Relaxed structures from a DFT study of these cases:
- H2 adsorbed on amorphous MoO3 with 4.1 OH per nm² (a model of molybdenum's native oxide), carrying the product of O-H* + MoO2Br2 → O-MoO2Br* + HBr
- the reaction MoO2Br* + H2 → MoHO2* + HBr on amorphous MoO3 with 4.1 OH per nm² (a model of molybdenum's native oxide), carrying the product of O-H* + MoO2Br2 → O-MoO2Br* + HBr
- the reaction MoO2Br* + H2 → (MoO2Br·H2)* (with its H-H bond parted) on amorphous MoO3 with 4.1 OH per nm² (a model of molybdenum's native oxide), carrying the product of O-H* + MoO2Br2 → O-MoO2Br* + HBr
- the reaction MoO2Br* + H2 → MoHOBr(OH)* on amorphous MoO3 with 4.1 OH per nm² (a model of molybdenum's native oxide), carrying the product of O-H* + MoO2Br2 → O-MoO2Br* + HBr

They can include metastable forms and reference structures, such as a clean host or a free molecule. Learned potentials proposed many of the starting structures, and made any amorphous part.

A slab (BrH7Mo25O77), relaxed in r2SCAN+rVV10 with the first 43 atoms held:
110
Lattice="13 0 0 -6.5 11.2583 0 0 0 27.5" pbc="T T F"
O -2.151 4.494 6
O -0.95 9.185 7.229
O 8.567 1.091 7.396
Mo -2.117 4.834 7.626
O -1.539 6.527 7.747
O 6.435 5.624 7.984
O 9.152 5.327 8.115
O -0.499 4.087 8.322
O 10.257 3.019 8.43
O 5.813 8.746 8.506
O 2.169 2.164 8.592
O 3.189 4.625 8.637
Mo -1.074 8.255 8.609
O 0.763 7.199 8.722
Mo 8.963 1.84 8.828
O 2.924 8.847 8.979
O 7.749 3.328 9.081
Mo 7.602 5.463 9.164
O -2.623 8.65 9.317
O 4.824 2.537 9.488
Mo 2.947 3.269 9.6
O 0.022 9.267 9.84
O 9.829 0.616 9.915
O -0.38 1.605 9.937
O 7.693 7.056 9.885
Mo 1.635 8.255 9.87
Mo -0.291 3.282 9.985
O -5.095 9.765 10.029
O 7.378 1.193 10.089
Mo 6.277 8.704 10.109
O -2.503 11.09 10.23
Mo 6.331 2.698 10.397
O 1.331 3.843 10.587
O 6.424 4.612 10.554
O -1.199 6.78 10.633
O 5.244 7.024 10.683
O 5.21 9.742 10.907
Mo -3.538 9.984 10.949
O 9.081 5.018 10.977
O -1.529 3.874 11.064
O 2.178 7.141 11.236
O 3.85 4.557 11.278
O 2.118 9.838 11.312
O 3.032 2.048 11.463
Mo 9.023 0.253 11.623
O 9.052 2.451 11.696
Mo 4.898 5.77 11.886
O -2.706 8.59 11.986
O 5.969 2.444 12.055
Mo 9.659 4.034 12.284
Mo -1.504 7.229 12.257
O 7.142 8.28 12.36
O -4.089 10.895 12.35
O 10.316 0.2 12.675
O 7.534 0.512 12.846
O 0.159 7.762 12.755
O -2.128 5.741 12.946
Mo 2.761 1.682 13.144
O 0.866 2.028 13.083
O 6.137 5.149 13.071
O 3.917 6.684 13.079
Mo 1.958 7.116 13.22
O 11.083 3.051 13.448
O 4.58 0.698 13.591
O 8.605 4.397 13.623
O 3.361 3.063 13.89
O 1.486 5.65 13.893
Mo 6.283 1.172 13.981
Mo 7.113 8.391 14.094
Mo -0.54 2.296 14.272
O -1.835 7.942 14.451
O 2.218 8.274 14.453
O 6.515 2.872 14.623
O -4.422 9.092 14.735
O 5.732 9.341 14.651
O 7.153 6.733 14.842
O 2.236 0.713 14.93
Mo 6.674 4.755 14.898
H -2.157 10.621 14.946
O 12.022 0.79 15.019
H 2.88 9.605 15.131
O 6.588 0.252 15.347
O 0.017 3.362 15.484
O 3.363 10.402 15.483
O 5.226 4.991 15.682
O -2.376 10.275 15.834
H 8.603 6.723 15.875
Mo -2.4 8.265 16.042
O 9.969 2.929 16.216
O 7.874 4.67 16.246
O -3.52 6.659 16.32
Mo 4.968 10.359 16.348
Mo -4.287 10.987 16.422
O -6.006 10.577 16.65
Mo 9.748 4.466 16.894
O -1.457 5.079 16.862
O -1.11 7.947 17.043
Br 2.288 4.598 17.131
O 4.88 8.912 17.177
O -3.763 9.187 17.358
O 11.229 0.345 17.649
O 2.576 0.806 17.645
Mo -0.012 4.211 17.737
H 11.706 1.205 17.8
H -4.447 8.704 17.834
O -0.359 2.569 18.054
O 9.463 4.218 18.528
O -0.067 4.947 19.241
H 2.186 5.617 20.592
H 2.906 5.519 20.743

A slab (BrH7Mo25O77), relaxed in r2SCAN+rVV10 with the first 43 atoms held:
110
Lattice="13 0 0 -6.5 11.2583 0 0 0 27.5" pbc="T T F"
O -2.151 4.494 6
O -0.95 9.185 7.229
O 8.567 1.091 7.396
Mo -2.117 4.834 7.626
O -1.539 6.527 7.747
O 6.435 5.624 7.984
O 9.152 5.327 8.115
O -0.499 4.087 8.322
O 10.257 3.019 8.43
O 5.813 8.746 8.506
O 2.169 2.164 8.592
O 3.189 4.625 8.637
Mo -1.074 8.255 8.609
O 0.763 7.199 8.722
Mo 8.963 1.84 8.828
O 2.924 8.847 8.979
O 7.749 3.328 9.081
Mo 7.602 5.463 9.164
O -2.623 8.65 9.317
O 4.824 2.537 9.488
Mo 2.947 3.269 9.6
O 0.022 9.267 9.84
O 9.829 0.616 9.915
O -0.38 1.605 9.937
O 7.693 7.056 9.885
Mo 1.635 8.255 9.87
Mo -0.291 3.282 9.985
O -5.095 9.765 10.029
O 7.378 1.193 10.089
Mo 6.277 8.704 10.109
O -2.503 11.09 10.23
Mo 6.331 2.698 10.397
O 1.331 3.843 10.587
O 6.424 4.612 10.554
O -1.199 6.78 10.633
O 5.244 7.024 10.683
O 5.21 9.742 10.907
Mo -3.538 9.984 10.949
O 9.081 5.018 10.977
O -1.529 3.874 11.064
O 2.178 7.141 11.236
O 3.85 4.557 11.278
O 2.118 9.838 11.312
O 3.032 2.048 11.463
Mo 9.027 0.252 11.625
O 9.055 2.45 11.693
Mo 4.899 5.77 11.887
O -2.706 8.59 11.986
O 5.969 2.444 12.055
Mo 9.66 4.033 12.283
Mo -1.504 7.229 12.257
O 7.148 8.281 12.359
O -4.088 10.896 12.35
O 10.321 0.197 12.675
O 7.538 0.514 12.847
O 0.159 7.76 12.755
O -2.129 5.741 12.947
Mo 2.76 1.683 13.145
O 0.866 2.029 13.087
O 6.138 5.15 13.071
O 3.917 6.683 13.079
Mo 1.958 7.113 13.219
O 11.081 3.048 13.447
O 4.58 0.698 13.593
O 8.604 4.394 13.621
O 3.363 3.063 13.889
O 1.486 5.647 13.892
Mo 6.285 1.172 13.981
Mo 7.118 8.391 14.092
Mo -0.542 2.297 14.275
O -1.836 7.944 14.449
O 2.215 8.271 14.453
O 6.518 2.872 14.624
O 5.736 9.341 14.646
O -4.419 9.096 14.735
O 7.162 6.734 14.839
O 2.234 0.714 14.932
Mo 6.682 4.755 14.898
H -2.16 10.63 14.946
O 12.022 0.792 15.025
H 2.878 9.602 15.128
O 6.59 0.251 15.346
O 0.011 3.37 15.483
O 3.363 10.399 15.477
O 5.234 4.994 15.682
O -2.377 10.281 15.833
H 8.612 6.72 15.876
Mo -2.398 8.271 16.04
O 9.983 2.94 16.218
O 7.883 4.672 16.244
O -3.512 6.66 16.323
Mo 4.967 10.353 16.343
Mo -4.289 10.988 16.423
O -6.006 10.572 16.65
Mo 9.757 4.472 16.905
O -1.448 5.081 16.9
O -1.106 7.954 17.039
Br 2.293 4.587 17.123
O 4.878 8.902 17.167
O -3.76 9.189 17.359
O 11.225 0.332 17.649
O 2.571 0.807 17.648
H 11.704 1.192 17.796
Mo -0.001 4.192 17.752
H -4.442 8.707 17.839
O -0.354 2.545 18.041
O 9.455 4.215 18.535
O -0.037 4.898 19.27
H 2.157 2.282 20.044
H 1.932 2.75 20.575

A slab (BrH5Mo25O77), relaxed in r2SCAN+rVV10 with the first 43 atoms held:
108
Lattice="13 0 0 -6.5 11.2583 0 0 0 27.5" pbc="T T F"
O -2.15 4.494 6
O -0.95 9.185 7.228
O 8.567 1.091 7.396
Mo -2.117 4.834 7.626
O -1.539 6.527 7.747
O 6.435 5.624 7.984
O 9.152 5.327 8.115
O -0.499 4.086 8.322
O 10.257 3.019 8.43
O 5.812 8.746 8.506
O 2.169 2.164 8.592
O 3.189 4.625 8.637
Mo -1.074 8.255 8.609
O 0.763 7.199 8.722
Mo 8.962 1.84 8.828
O 2.924 8.847 8.979
O 7.749 3.328 9.081
Mo 7.602 5.463 9.164
O -2.623 8.65 9.317
O 4.824 2.537 9.488
Mo 2.947 3.269 9.6
O 0.022 9.267 9.84
O 9.829 0.616 9.915
O -0.38 1.605 9.936
O 7.693 7.056 9.885
Mo 1.635 8.255 9.87
Mo -0.29 3.282 9.985
O -5.095 9.765 10.029
O 7.378 1.193 10.089
Mo 6.277 8.704 10.109
O -2.503 11.09 10.23
Mo 6.331 2.698 10.397
O 1.331 3.843 10.587
O 6.424 4.612 10.554
O -1.199 6.78 10.633
O 5.244 7.024 10.683
O 5.21 9.742 10.908
Mo -3.538 9.984 10.949
O 9.081 5.018 10.977
O -1.529 3.874 11.064
O 2.178 7.141 11.236
O 3.85 4.557 11.278
O 2.118 9.838 11.312
O 3.032 2.048 11.463
Mo 9.025 0.253 11.623
O 9.053 2.45 11.696
Mo 4.898 5.771 11.886
O -2.706 8.59 11.986
O 5.969 2.444 12.055
Mo 9.659 4.034 12.283
Mo -1.504 7.23 12.256
O 7.143 8.28 12.361
O -4.088 10.896 12.35
O 10.318 0.199 12.675
O 7.536 0.513 12.847
O 0.159 7.764 12.754
O -2.127 5.741 12.946
Mo 2.761 1.682 13.145
O 0.867 2.03 13.086
O 6.137 5.15 13.07
O 3.918 6.686 13.079
Mo 1.96 7.123 13.219
O 11.083 3.05 13.447
O 4.581 0.697 13.591
O 8.605 4.397 13.623
O 3.363 3.062 13.891
O 1.489 5.662 13.904
Mo 6.284 1.172 13.981
Mo 7.114 8.391 14.094
Mo -0.539 2.301 14.274
O -1.835 7.941 14.45
O 2.221 8.29 14.444
O 6.516 2.872 14.622
O -4.42 9.092 14.736
O 5.734 9.343 14.65
O 7.153 6.734 14.842
O 2.236 0.712 14.931
Mo 6.674 4.755 14.898
H -2.156 10.622 14.946
O 12.027 0.796 15.026
H 2.883 9.617 15.126
O 6.589 0.253 15.347
O 0.017 3.373 15.481
O 3.367 10.411 15.482
O 5.227 4.991 15.682
O -2.375 10.275 15.833
H 8.605 6.722 15.876
Mo -2.399 8.264 16.042
O 9.974 2.933 16.211
O 7.875 4.67 16.245
O -3.518 6.658 16.321
Mo 4.97 10.36 16.349
Mo -4.286 10.986 16.422
O -6.004 10.573 16.652
Mo 9.748 4.466 16.896
O -1.458 5.081 16.874
O -1.107 7.947 17.041
Br 2.29 4.601 17.137
O 4.876 8.911 17.173
O -3.76 9.186 17.359
O 2.578 0.805 17.645
O 11.232 0.342 17.654
Mo -0.011 4.209 17.744
H 11.709 1.202 17.802
H -4.444 8.702 17.834
O -0.355 2.564 18.049
O 9.457 4.21 18.528
O -0.065 4.934 19.252

A slab (BrH7Mo25O77), relaxed in r2SCAN+rVV10 with the first 43 atoms held:
110
Lattice="13 0 0 -6.5 11.2583 0 0 0 27.5" pbc="T T F"
O -2.15 4.494 6
O -0.95 9.185 7.228
O 8.567 1.091 7.396
Mo -2.117 4.834 7.626
O -1.539 6.527 7.747
O 6.435 5.624 7.984
O 9.152 5.327 8.115
O -0.499 4.086 8.322
O 10.257 3.019 8.43
O 5.812 8.746 8.506
O 2.169 2.164 8.592
O 3.189 4.625 8.637
Mo -1.074 8.255 8.609
O 0.763 7.199 8.722
Mo 8.962 1.84 8.828
O 2.924 8.847 8.979
O 7.749 3.328 9.081
Mo 7.602 5.463 9.164
O -2.623 8.65 9.317
O 4.824 2.537 9.488
Mo 2.947 3.269 9.6
O 0.022 9.267 9.84
O 9.829 0.616 9.915
O -0.38 1.605 9.936
O 7.693 7.056 9.885
Mo 1.635 8.255 9.87
Mo -0.29 3.282 9.985
O -5.095 9.765 10.029
O 7.378 1.193 10.089
Mo 6.277 8.704 10.109
O -2.503 11.09 10.23
Mo 6.331 2.698 10.397
O 1.331 3.843 10.587
O 6.424 4.612 10.554
O -1.199 6.78 10.633
O 5.244 7.024 10.683
O 5.21 9.742 10.908
Mo -3.538 9.984 10.949
O 9.081 5.018 10.977
O -1.529 3.874 11.064
O 2.178 7.141 11.236
O 3.85 4.557 11.278
O 2.118 9.838 11.312
O 3.038 2.054 11.463
Mo 9.034 0.247 11.624
O 9.101 2.452 11.689
Mo 4.903 5.765 11.896
O -2.708 8.587 11.982
O 5.969 2.428 12.051
Mo 9.68 4.041 12.265
Mo -1.499 7.235 12.256
O -4.09 10.898 12.346
O 7.144 8.269 12.379
O 10.338 0.192 12.666
O 0.164 7.756 12.748
O 7.569 0.527 12.843
O -2.128 5.749 12.954
Mo 2.8 1.702 13.148
O 0.855 2.041 13.051
O 6.095 5.154 13.104
O 3.895 6.685 13.087
Mo 1.958 7.07 13.215
O 11.093 3.065 13.514
O 4.534 0.745 13.634
O 8.603 4.384 13.591
O 1.45 5.587 13.821
O 3.316 3.123 13.877
Mo 6.303 1.147 13.999
Mo 7.121 8.361 14.111
Mo -0.522 2.257 14.244
O -1.824 8.04 14.444
O 2.168 8.192 14.503
O 6.608 2.773 14.647
O -4.458 9.16 14.733
O 5.701 9.243 14.698
O 11.961 0.739 14.915
O 2.146 0.781 14.931
Mo 6.803 4.743 14.908
O 7.283 6.715 14.882
H -2.227 10.771 14.946
H 2.811 9.447 15.057
O 6.572 0.136 15.314
O 3.341 10.253 15.382
O -0.001 3.247 15.57
H 8.641 6.79 15.811
O -2.453 10.396 15.826
O 5.455 4.897 15.858
Mo -2.405 8.394 16.023
O 8.217 4.481 16.241
O -3.5 6.79 16.309
Mo 4.9 10.351 16.286
Mo -4.369 11.054 16.421
O -1.404 5.283 16.677
O -6.108 10.662 16.659
Mo 9.811 4.736 17.104
O -1.124 8.128 17.051
H 10.625 1.369 17.213
O 10.549 3.106 17.24
O 4.868 9.025 17.297
O -3.82 9.273 17.348
Br 1.888 4.94 17.386
O 10.964 0.473 17.466
Mo -0.311 3.999 17.55
O 2.508 0.87 17.64
H -4.5 8.75 17.786
H -0.623 1.493 18.032
O -0.038 2.274 18.098
O 9.5 5.187 18.698
O -0.617 4.733 19.25
H -1.529 4.856 19.557

A slab (BrH7Mo25O77), relaxed in r2SCAN+rVV10 with the first 43 atoms held:
110
Lattice="13 0 0 -6.5 11.2583 0 0 0 27.5" pbc="T T F"
O -2.151 4.494 6
O -0.95 9.185 7.229
O 8.567 1.091 7.396
Mo -2.117 4.834 7.626
O -1.539 6.527 7.747
O 6.435 5.624 7.984
O 9.152 5.327 8.115
O -0.499 4.087 8.322
O 10.257 3.019 8.43
O 5.813 8.746 8.506
O 2.169 2.164 8.592
O 3.189 4.625 8.637
Mo -1.074 8.255 8.609
O 0.763 7.199 8.722
Mo 8.963 1.84 8.828
O 2.924 8.847 8.979
O 7.749 3.328 9.081
Mo 7.602 5.463 9.164
O -2.623 8.65 9.317
O 4.824 2.537 9.488
Mo 2.947 3.269 9.6
O 0.022 9.267 9.84
O 9.829 0.616 9.915
O -0.38 1.605 9.937
O 7.693 7.056 9.885
Mo 1.635 8.255 9.87
Mo -0.291 3.282 9.985
O -5.095 9.765 10.029
O 7.378 1.193 10.089
Mo 6.277 8.704 10.109
O -2.503 11.09 10.23
Mo 6.331 2.698 10.397
O 1.331 3.843 10.587
O 6.424 4.612 10.554
O -1.199 6.78 10.633
O 5.244 7.024 10.683
O 5.21 9.742 10.907
Mo -3.538 9.984 10.949
O 9.081 5.018 10.977
O -1.529 3.874 11.064
O 2.178 7.141 11.236
O 3.85 4.557 11.278
O 2.118 9.838 11.312
O 3.032 2.048 11.463
Mo 9.026 0.252 11.624
O 9.055 2.45 11.695
Mo 4.898 5.77 11.886
O -2.705 8.591 11.986
O 5.969 2.444 12.055
Mo 9.66 4.034 12.283
Mo -1.504 7.229 12.257
O 7.143 8.281 12.36
O -4.089 10.896 12.35
O 10.319 0.198 12.676
O 7.536 0.514 12.844
O 0.159 7.761 12.755
O -2.129 5.741 12.946
Mo 2.761 1.683 13.145
O 0.866 2.03 13.085
O 6.135 5.146 13.072
O 3.918 6.685 13.078
Mo 1.959 7.117 13.22
O 11.084 3.052 13.45
O 4.58 0.698 13.591
O 8.604 4.396 13.622
O 3.362 3.063 13.89
O 1.488 5.652 13.897
Mo 6.284 1.171 13.979
Mo 7.113 8.391 14.094
Mo -0.54 2.299 14.275
O -1.834 7.942 14.451
O 2.219 8.278 14.45
O 6.519 2.868 14.625
O -4.421 9.09 14.736
O 5.733 9.343 14.65
O 7.15 6.733 14.84
O 2.236 0.713 14.93
Mo 6.676 4.752 14.898
H -2.157 10.623 14.946
O 12.023 0.792 15.022
H 2.881 9.609 15.129
O 6.591 0.243 15.341
O 0.018 3.366 15.486
O 3.363 10.405 15.483
O 5.229 4.986 15.685
O -2.376 10.277 15.834
H 8.606 6.723 15.877
Mo -2.399 8.266 16.042
O 9.971 2.93 16.216
O 7.878 4.675 16.243
O -3.518 6.66 16.322
Mo 4.969 10.36 16.347
Mo -4.287 10.988 16.422
O -6.005 10.576 16.651
Mo 9.749 4.466 16.897
O -1.457 5.079 16.871
O -1.108 7.95 17.042
Br 2.291 4.595 17.137
O 4.879 8.911 17.174
O -3.761 9.188 17.359
H 7.112 1.803 17.489
O 2.576 0.807 17.645
O 11.228 0.343 17.65
Mo -0.012 4.208 17.743
H 11.705 1.203 17.801
H -4.444 8.705 17.835
H 6.891 2.389 17.889
O -0.36 2.565 18.056
O 9.457 4.216 18.53
O -0.064 4.939 19.249

A slab (BrH7Mo25O77), relaxed in r2SCAN+rVV10 with the first 43 atoms held:
110
Lattice="13 0 0 -6.5 11.2583 0 0 0 27.5" pbc="T T F"
O -2.151 4.494 6
O -0.95 9.185 7.229
O 8.567 1.091 7.396
Mo -2.117 4.834 7.626
O -1.539 6.527 7.747
O 6.435 5.624 7.984
O 9.152 5.327 8.115
O -0.499 4.087 8.322
O 10.257 3.019 8.43
O 5.813 8.746 8.506
O 2.169 2.164 8.592
O 3.189 4.625 8.637
Mo -1.074 8.255 8.609
O 0.763 7.199 8.722
Mo 8.963 1.84 8.828
O 2.924 8.847 8.979
O 7.749 3.328 9.081
Mo 7.602 5.463 9.164
O -2.623 8.65 9.317
O 4.824 2.537 9.488
Mo 2.947 3.269 9.6
O 0.022 9.267 9.84
O 9.829 0.616 9.915
O -0.38 1.605 9.937
O 7.693 7.056 9.885
Mo 1.635 8.255 9.87
Mo -0.291 3.282 9.985
O -5.095 9.765 10.029
O 7.378 1.193 10.089
Mo 6.277 8.704 10.109
O -2.503 11.09 10.23
Mo 6.331 2.698 10.397
O 1.331 3.843 10.587
O 6.424 4.612 10.554
O -1.199 6.78 10.633
O 5.244 7.024 10.683
O 5.21 9.742 10.907
Mo -3.538 9.984 10.949
O 9.081 5.018 10.977
O -1.529 3.874 11.064
O 2.178 7.141 11.236
O 3.85 4.557 11.278
O 2.118 9.838 11.312
O 3.03 2.048 11.463
Mo 9.027 0.252 11.624
O 9.054 2.45 11.696
Mo 4.899 5.769 11.887
O -2.706 8.59 11.986
O 5.969 2.444 12.056
Mo 9.66 4.033 12.283
Mo -1.504 7.229 12.257
O 7.141 8.281 12.363
O -4.088 10.896 12.35
O 10.319 0.196 12.677
O 7.535 0.513 12.843
O 0.159 7.76 12.755
O -2.129 5.741 12.947
Mo 2.759 1.684 13.146
O 0.865 2.03 13.088
O 6.135 5.145 13.073
O 3.918 6.684 13.079
Mo 1.961 7.119 13.22
O 11.084 3.05 13.444
O 4.578 0.699 13.591
O 8.604 4.395 13.622
O 3.362 3.064 13.889
O 1.49 5.657 13.904
Mo 6.283 1.169 13.979
Mo 7.113 8.39 14.097
Mo -0.543 2.299 14.276
O 2.22 8.286 14.445
O -1.836 7.946 14.45
O 6.523 2.865 14.627
O -4.422 9.092 14.738
O 5.732 9.34 14.655
O 7.155 6.731 14.841
O 2.234 0.716 14.934
Mo 6.682 4.75 14.899
H -2.16 10.629 14.949
O 12.021 0.793 15.024
H 2.879 9.614 15.129
O 6.589 0.238 15.338
O 0.012 3.369 15.486
O 3.362 10.409 15.484
O 5.236 4.983 15.687
O -2.378 10.281 15.836
H 8.61 6.721 15.878
Mo -2.399 8.271 16.042
O 9.995 2.944 16.193
O 7.886 4.67 16.243
O -3.513 6.66 16.322
Mo 4.967 10.36 16.35
Mo -4.29 10.99 16.425
O -6.008 10.577 16.654
Mo 9.762 4.47 16.892
O -1.445 5.088 16.882
O -1.106 7.957 17.041
Br 2.304 4.545 17.134
O 4.875 8.912 17.177
O -3.762 9.189 17.36
H 7.773 1.512 17.476
O 2.571 0.808 17.65
O 11.222 0.342 17.653
Mo -0.004 4.2 17.745
H 11.696 1.204 17.806
H -4.446 8.705 17.835
H 7.519 1.909 18.051
O -0.37 2.561 18.058
O 9.468 4.201 18.521
O -0.039 4.931 19.252

A slab (BrH7Mo25O77), relaxed in r2SCAN+rVV10 with the first 43 atoms held:
110
Lattice="13 0 0 -6.5 11.2583 0 0 0 27.5" pbc="T T F"
O -2.15 4.494 6
O -0.95 9.185 7.228
O 8.567 1.091 7.396
Mo -2.117 4.834 7.626
O -1.539 6.527 7.747
O 6.435 5.624 7.984
O 9.152 5.327 8.115
O -0.499 4.086 8.322
O 10.257 3.019 8.43
O 5.812 8.746 8.506
O 2.169 2.164 8.592
O 3.189 4.625 8.637
Mo -1.074 8.255 8.609
O 0.763 7.199 8.722
Mo 8.962 1.84 8.828
O 2.924 8.847 8.979
O 7.749 3.328 9.081
Mo 7.602 5.463 9.164
O -2.623 8.65 9.317
O 4.824 2.537 9.488
Mo 2.947 3.269 9.6
O 0.022 9.267 9.84
O 9.829 0.616 9.915
O -0.38 1.605 9.936
O 7.693 7.056 9.885
Mo 1.635 8.255 9.87
Mo -0.29 3.282 9.985
O -5.095 9.765 10.029
O 7.378 1.193 10.089
Mo 6.277 8.704 10.109
O -2.503 11.09 10.23
Mo 6.331 2.698 10.397
O 1.331 3.843 10.587
O 6.424 4.612 10.554
O -1.199 6.78 10.633
O 5.244 7.024 10.683
O 5.21 9.742 10.908
Mo -3.538 9.984 10.949
O 9.081 5.018 10.977
O -1.529 3.874 11.064
O 2.178 7.141 11.236
O 3.85 4.557 11.278
O 2.118 9.838 11.312
O 3.046 2.052 11.465
Mo 9.04 0.246 11.628
O 9.131 2.457 11.731
Mo 4.898 5.768 11.891
O -2.7 8.596 11.991
O 5.974 2.429 12.052
Mo 9.693 4.061 12.28
Mo -1.491 7.245 12.253
O -4.093 10.897 12.344
O 7.157 8.26 12.365
O 10.35 0.179 12.658
O 0.166 7.781 12.741
O 7.583 0.534 12.858
O -2.118 5.759 12.955
O 0.873 2.041 13.061
O 6.126 5.17 13.062
O 3.881 6.66 13.101
Mo 2.824 1.69 13.151
Mo 1.942 7.03 13.207
O 11.187 3.135 13.547
O 4.551 0.732 13.621
O 8.644 4.4 13.635
O 1.384 5.53 13.729
O 3.334 3.111 13.885
Mo 6.309 1.155 14.004
Mo 7.122 8.359 14.097
Mo -0.473 2.264 14.275
O -1.824 8.004 14.465
O 2.129 8.091 14.547
O 6.579 2.793 14.642
O -4.45 9.143 14.73
O 5.695 9.239 14.659
O 11.985 0.713 14.838
O 2.18 0.75 14.922
Mo 6.716 4.767 14.9
O 7.243 6.722 14.884
H -2.185 10.707 14.986
H 2.798 9.406 15.052
O 6.572 0.155 15.33
O 3.312 10.23 15.327
O 0.168 3.143 15.656
O 5.307 4.938 15.753
H 8.622 6.743 15.871
O -2.44 10.34 15.857
Mo -2.416 8.33 16.044
Mo 4.873 10.365 16.235
O 8.031 4.543 16.305
O -3.496 6.704 16.318
Mo -4.37 11.014 16.404
O 10.236 2.885 16.45
O -1.365 5.181 16.487
O -6.106 10.642 16.605
Mo 9.783 4.511 16.848
Br 2.276 5.159 16.86
H 10.653 1.408 16.992
O -1.137 8.044 17.072
O 10.966 0.522 17.338
Mo 0.049 4.425 17.325
O 4.847 9.066 17.282
O -3.845 9.219 17.343
O 2.459 0.839 17.637
H -0.188 2.02 17.821
H -4.536 8.709 17.778
O -0.077 2.849 18.313
O 9.75 4.581 18.526
O -0.056 5.379 18.935
H -0.629 5.002 19.618

A slab (BrH7Mo25O77), relaxed in r2SCAN+rVV10 with the first 43 atoms held:
110
Lattice="13 0 0 -6.5 11.2583 0 0 0 27.5" pbc="T T F"
O -2.151 4.494 6
O -0.95 9.185 7.229
O 8.567 1.091 7.396
Mo -2.117 4.834 7.626
O -1.539 6.527 7.747
O 6.435 5.624 7.984
O 9.152 5.327 8.115
O -0.499 4.087 8.322
O 10.257 3.019 8.43
O 5.813 8.746 8.506
O 2.169 2.164 8.592
O 3.189 4.625 8.637
Mo -1.074 8.255 8.609
O 0.763 7.199 8.722
Mo 8.963 1.84 8.828
O 2.924 8.847 8.979
O 7.749 3.328 9.081
Mo 7.602 5.463 9.164
O -2.623 8.65 9.317
O 4.824 2.537 9.488
Mo 2.947 3.269 9.6
O 0.022 9.267 9.84
O 9.829 0.616 9.915
O -0.38 1.605 9.937
O 7.693 7.056 9.885
Mo 1.635 8.255 9.87
Mo -0.291 3.282 9.985
O -5.095 9.765 10.029
O 7.378 1.193 10.089
Mo 6.277 8.704 10.109
O -2.503 11.09 10.23
Mo 6.331 2.698 10.397
O 1.331 3.843 10.587
O 6.424 4.612 10.554
O -1.199 6.78 10.633
O 5.244 7.024 10.683
O 5.21 9.742 10.907
Mo -3.538 9.984 10.949
O 9.081 5.018 10.977
O -1.529 3.874 11.064
O 2.178 7.141 11.236
O 3.85 4.557 11.278
O 2.118 9.838 11.312
O 2.998 2.055 11.452
Mo 9.027 0.253 11.626
O 9.059 2.442 11.681
Mo 4.897 5.771 11.888
O -2.698 8.59 11.999
O 5.999 2.466 12.062
Mo 9.659 4.027 12.278
Mo -1.507 7.222 12.259
O 7.191 8.269 12.348
O -4.108 10.896 12.337
O 10.319 0.19 12.677
O 0.158 7.764 12.75
O 7.549 0.516 12.886
O -2.135 5.724 12.934
Mo 2.737 1.69 13.137
O 0.841 1.989 13.13
O 6.138 5.155 13.074
O 3.91 6.679 13.078
Mo 1.95 7.112 13.219
O 4.59 0.77 13.433
O 11.068 3.026 13.449
O 8.594 4.371 13.615
Mo 6.239 1.176 13.947
O 3.316 3.081 13.88
O 1.477 5.644 13.887
Mo 7.205 8.375 14.082
Mo -0.571 2.28 14.307
O -1.791 7.843 14.489
O 2.221 8.263 14.457
O 6.483 2.855 14.625
O 5.827 9.323 14.649
O -4.328 9.094 14.697
O 7.245 6.712 14.833
O 2.374 0.673 14.929
Mo 6.697 4.748 14.894
O 12.018 0.772 15.065
H 2.96 9.517 15.18
O 6.389 0.209 15.345
O -0.01 3.364 15.501
O 3.45 10.294 15.566
O 5.258 5.027 15.681
H -1.404 10.646 15.808
H 8.675 6.629 15.858
O -2.24 10.146 16.017
Mo -2.324 8.163 16.093
O 10.004 2.888 16.193
O 7.889 4.612 16.241
O -3.465 6.549 16.334
Mo 5.08 10.291 16.381
Mo -4.161 10.919 16.398
O -5.898 10.578 16.619
Mo 9.755 4.392 16.935
O -1.45 4.992 17.022
Br 2.3 4.589 17.124
O -1.028 7.796 17.07
O 5.074 8.825 17.187
O -3.807 9.034 17.314
O 2.73 0.714 17.634
H -4.585 8.537 17.593
O 11.337 0.243 17.711
Mo 0.036 4.116 17.804
H 11.814 1.104 17.864
O -0.255 2.45 18.049
O 9.391 4.072 18.541
O 0.023 4.772 19.344
H 10.705 2.52 20.493
H 11.419 2.381 20.64
